Computed values

Crystal & Space group & System & Method & Remark & Result \\
\hline
BiInSe$_{2}$(001) surface & C2/m, No. 12 & a half-occupied layer of Se termination above BiSe and, on the other side, a half-occupied layer of Se termination above In & r²SCAN+rVV10 & - & average surface energy of the two slab faces 0.48 J m-2; half the trace of the mean surface stress tensor (tensile positive) 0.4 N/m \\
Ag2ZnGeTe4 & I-4 & (112) surface, ending in half a plane of Te over 2 Te and Ag2ZnGe, from the bulk band edges & HSE & - & electron affinity 4.68 eV \\
CoRhSi & Pnma, No. 62 & random mixed crystal & r²SCAN & - & average magnitude of the local Co spin moment (atomic spheres) 1.23 Bohr magnetons; average magnitude of the local Rh spin moment (atomic spheres) 0.10 Bohr magnetons \\
MgSb2O4 & P42/mbc & Mg vacancy, in the growth that favours it most & r²SCAN with HSE06 band edges & further charges may be stable & defect formation energy at the valence band maximum (q = +2) 5.33 eV; defect formation energy at the valence band maximum (q = -1) 5.09 eV; defect formation energy at the valence band maximum (q = -2) 6.38 eV \\